Simulation summary

bare Co(0001), band of the C-H stretch of CH bonded to two C and Co (2 modes per cell) at the reacting site after the step aniline → NHPh* + H* (aniline dissociates at a bond to H), 0.8 nm² cell | r²SCAN+rVV10 (remark: such values missed their lab check in r2SCAN+rVV10; the product may have lower forms) | position of the band's lowest-lying mode in the harmonic approximation: 3154 cm^-1 | upper end of the band's harmonic frequency range: 3164 cm^-1
Ru(0001) (clean), band of the umbrella of CH3 bonded to three Ru (3 modes per cell) at the reacting site after the step AlMe2* → AlMe* + Me* (earlier: AlMe3 monomer dissociates at its bond to Me), 1.0 nm² cell | r²SCAN+rVV10 (remark: such values missed their lab check in r2SCAN+rVV10; one Me had left the Al atom beforehand, which the equation doesn't show; the product may have lower forms) | position of the band's lowest-lying mode in the harmonic approximation: 1172 cm^-1 | upper end of the band's harmonic frequency range: 1179 cm^-1
hydroxylated (-111) surface of monoclinic ZrO₂ with 4.5 bridging OH groups per nm², band of the antisymmetric Si-C stretch of CH3 bonded to Si (mixed with the rock of CH3 bonded to Si; 2 modes per cell) at the reacting site after the step O-H* + SiMe3(NMe2) → O-SiMe3* + HNMe2, 1.3 nm² cell | r²SCAN+rVV10 (remark: such values missed their lab check in r2SCAN+rVV10; the product may have lower forms) | position of the band's lowest-lying mode in the harmonic approximation: 683 cm^-1 | upper end of the band's harmonic frequency range: 687 cm^-1
Al(111) (clean), band of the antisymmetric Mo-C stretch of C bonded to Mo and O (3 modes per cell) at the reacting site after the step Mo(CO)6 → Mo(CO)5* + CO*, 1.1 nm² cell | r²SCAN+rVV10 (remark: such values missed their lab check in r2SCAN+rVV10; the product may have lower forms) | position of the band's lowest-lying mode in the harmonic approximation: 392 cm^-1 | upper end of the band's harmonic frequency range: 402 cm^-1
β-Si₃N₄(0001) with surface densities of 6.0 nm⁻² for NH₂ and 6.0 nm⁻² for NH, band of the antisymmetric Si-N stretch of NH bonded to two Si (2 modes per cell) at the reacting site before the step N-H* + MoF6 → N-MoF5* + HF, 1.5 nm² cell | r²SCAN+rVV10 (remark: such values missed their lab check in r2SCAN+rVV10; other bonds also changed, which the equation doesn't show; less sure, as it couples to atoms that were held) | position of the band's lowest-lying mode in the harmonic approximation: 944 cm^-1 | upper end of the band's harmonic frequency range: 952 cm^-1 | harmonic frequency (E ⊥ surface): 952 cm^-1 | infrared absorption wavenumber (harmonic approx., in-plane field): 946 cm^-1
Ta(110) (clean), band of the bend of CH bonded to two C and Ru (the 5th highest in wavenumber of 6 such; 2 modes per cell) at the reacting site after the step RuCp2 → Ru(C5H5)* + C5H5*, 1.2 nm² cell | r²SCAN+rVV10 (remark: such values missed their lab check in r2SCAN+rVV10; the product may have lower forms) | position of the band's lowest-lying mode in the harmonic approximation: 876 cm^-1 | upper end of the band's harmonic frequency range: 886 cm^-1
Q³ α-cristobalite SiO₂(101) surface (4.9 SiOH nm⁻²), band of the bend of OH bonded to Si (mixed with the Si-O stretch of OH bonded to Si; 2 modes per cell) at the reacting site before the step O-SiMe3* + InMe3 → O-InMe2* + SiMe4 (earlier: SiMe3(NMe2) binds at O-H and loses NMe2 as HNMe2), 1.6 nm² cell | r²SCAN+rVV10 (remark: such values missed their lab check in r2SCAN+rVV10) | position of the band's lowest-lying mode in the harmonic approximation: 889 cm^-1 | upper end of the band's harmonic frequency range: 902 cm^-1 | harmonic frequency (E ⊥ surface): 902 cm^-1 | infrared absorption wavenumber (harmonic approx., in-plane field): 897 cm^-1
Ir(111) (clean), band of the C-C stretch of CH bonded to two C and Ru (the higher in wavenumber of 2 such; 2 modes per cell) at the reacting site after the step RuCp2 → Ru(C5H5)* + C5H5*, 1.0 nm² cell | r²SCAN+rVV10 (remark: such values missed their lab check in r2SCAN+rVV10; the product may have lower forms) | position of the band's lowest-lying mode in the harmonic approximation: 1371 cm^-1 | upper end of the band's harmonic frequency range: 1375 cm^-1
hydroxylated α-Al₂O₃(0001) surface with 15.3 bridging OH groups per nm², band of the bend of CH bonded to two C and Ru (mixed with the C-C stretch of CH bonded to two C and Ru; umbrella of CH3 bonded to C; the highest in wavenumber of 5 such; 2 modes per cell) at the reacting site after the step O-H* + Ru(EtCp)2 → O-Ru(EtCp)* + EtCpH, 1.4 nm² cell | r²SCAN+rVV10 (remark: such values missed their lab check in r2SCAN+rVV10; the product may have lower forms) | position of the band's lowest-lying mode in the harmonic approximation: 1381 cm^-1 | upper end of the band's harmonic frequency range: 1390 cm^-1
Rh(111) (clean), band of the antisymmetric Ru-C stretch of CH bonded to two C and Ru (mixed with the skeletal bend at CH bonded to two C and Ru; 2 modes per cell) at the reacting site after the step RuCp2 → Ru(C5H5)* + C5H5*, 1.0 nm² cell | r²SCAN+rVV10 (remark: such values missed their lab check in r2SCAN+rVV10; the product may have lower forms) | position of the band's lowest-lying mode in the harmonic approximation: 322 cm^-1 | upper end of the band's harmonic frequency range: 329 cm^-1
otherwise H-covered Si(001)-2×1, band of the antisymmetric deformation of GeH3 bonded to Si (mixed with the antisymmetric deformation of GeH3 bonded to Sn; 2 modes per cell) at the reacting site after the step Ge2H6(g) → GeH3* + GeH3* (at the two atoms of one dimer (bare Si and bare Sn)), 2.4 nm² cell | r²SCAN+rVV10 (remark: the product may have lower forms) | position of the band's lowest-lying mode in the harmonic approximation: 873 cm^-1 | upper end of the band's harmonic frequency range: 878 cm^-1
clean InAs(110) slab, band of the symmetric C-H stretch of CH3 bonded to Si (3 modes per cell) at the reacting site after the step SiMe3(NMe2) → SiMe3* + NMe2*, 1.6 nm² cell | r²SCAN+rVV10 (remark: the product may have lower forms) | position of the band's lowest-lying mode in the harmonic approximation: 2981 cm^-1 | upper end of the band's harmonic frequency range: 3006 cm^-1